First-principles data

[r2SCAN] Cl interstitial at the interface between Ge and the Si(001) substrate, 0.84×10¹⁴ cm⁻² (remark: another sort of site lies lower): E_seg (from bulk Si) = -0.03 eV
[r2SCAN] substitutional Ni on the Ti site at the TiSi(101)/Si(001) interface, 0.84×10¹⁴ cm⁻² (remark: another sort of site lies lower; an idealized interface; this method failed its lab check): segregation energy from bulk TiSi = -0.53 eV, ΔΦ_Bn (doped − undoped) = 0.01 eV
[HSE06] In in place of Si at the interface of β-Si3N4 on Si(111), 1.95×10¹⁴ per cm² (remark: the reference site may not be converged; an idealized interface; this method failed its lab check): E_seg (from bulk Si) = -0.84 eV
[r2SCAN] Si(110)/CoSi2(110) heterointerface with As atoms occupying Si sites, 0.8×10¹⁴ cm⁻² (remark: the contact is strongly strained; an idealized interface; this method failed its lab check): E_seg (from bulk Si) = -0.56 eV, segregation energy from bulk CoSi2 = -0.72 eV
[r2SCAN] F as an interstitial at the interface of Ti(0001) on 4H-SiC(0001), 3.05×10¹⁴ per cm² (remark: the contact is strongly strained; the reference site may not be converged; a lone dopant may differ; an idealized interface; this method failed its lab check on Si and Ge): energy change on moving the dopant from bulk 4H-SiC to the interface = -6.15 eV, E_seg (from bulk Ti) = -0.16 eV, ΔE_partition (4H-SiC → Ti) = -5.99 eV
[HSE06] Si(110)/CoSi2(110) heterointerface with B atoms occupying Si sites, 1.59×10¹⁴ cm⁻² (remark: another sort of site lies lower; the contact is strongly strained; the reference site may not be converged; an idealized interface; the same calculation in r2SCAN failed its lab check): E_seg (from bulk Si) = -0.74 eV, segregation energy from bulk CoSi2 = -1.43 eV, transfer energy from bulk Si to bulk CoSi2 = 0.69 eV
[HSE06] O in place of N at the interface of Pt(311) on GaN(10-10), 2.02×10¹⁴ per cm² (remark: the reference site may not be converged; a lone dopant may differ; an idealized interface; the same calculation in r2SCAN failed its lab check on Si and Ge): segregation energy from bulk GaN = -1.89 eV
[r2SCAN] substitutional Te on the N site at the Pd(001)/GaN(0001) interface, 1.42×10¹⁴ cm⁻² (remark: the reference site may not be converged; an idealized interface; this method failed its lab check on Si and Ge): segregation energy from bulk GaN = -3.40 eV
[r2SCAN] W in place of Ni at the interface of NiSi(001) on Si(001), 0.56×10¹⁴ per cm² (remark: the contact is strongly strained; an idealized interface; this method failed its lab check): segregation energy from bulk NiSi = -1.42 eV
[r2SCAN] Sn in place of Al or Ga at the interface of Al0.5Ga0.5As on GaAs(001), 0.78×10¹⁴ per cm²: segregation energy from bulk GaAs = -0.01 eV, segregation energy from bulk Al0.5Ga0.5As = 0.02 eV
[HSE06] Te-on-As or Te-on-P substitutional defect at the interface of In0.5Ga0.5P on (001) GaAs, 1.56×10¹⁴ cm⁻²: segregation energy from bulk GaAs = 0.01 eV, segregation energy from bulk In0.5Ga0.5P = 0.00 eV, partitioning energy (bulk In0.5Ga0.5P minus bulk GaAs) = 0.02 eV
[r2SCAN] B in place of Si at the interface of NiSi(100) on Si(111), 0.65×10¹⁴ per cm² (remark: a nearly equal site gives another shift; the contact is strongly strained; the reference site may not be converged; an idealized interface; this method failed its lab check): E_seg (from bulk Si) = -0.50 eV, segregation energy from bulk NiSi = -1.15 eV
[r2SCAN] Al0.25Ga0.75As/GaAs(001) heterojunction with an interfacial S_As defect, 0.78×10¹⁴ cm⁻²: segregation energy from bulk GaAs = -0.09 eV, segregation energy from bulk Al0.25Ga0.75As = 0.00 eV
[HSE06] Cl_i at the TiC(111)/4H-SiC(000-1) interface, 3.05×10¹⁴ cm⁻² (remark: a lone dopant may differ; an idealized interface; the same calculation in r2SCAN failed its lab check on Si and Ge): energy change on moving the dopant from bulk 4H-SiC to the interface = -3.87 eV, segregation energy from bulk TiC = 0.03 eV, impurity energy difference between bulk TiC and bulk 4H-SiC, E(TiC) − E(4H-SiC) = -3.90 eV, ΔΦ_Bn (doped − undoped) = 0.34 eV
[r2SCAN] interfacial Co_Ni in NiSi2(110)/Si(110), 0.8×10¹⁴ cm⁻² (remark: an idealized interface; this method failed its lab check): segregation energy from bulk NiSi2 = 0.08 eV, ΔΦ_Bn (doped − undoped) = 0.01 eV
[r2SCAN] Y3Si5(0001)/Si(111) interface with S substituted for Si, 1.3×10¹⁴ cm⁻² (remark: a lone dopant may differ; an idealized interface; this method failed its lab check): E_seg (from bulk Si) = -2.76 eV, segregation energy from bulk Y3Si5 = 0.06 eV, transfer energy from bulk Si to bulk Y3Si5 = -2.82 eV, ΔΦ_Bn (doped − undoped) = -0.03 eV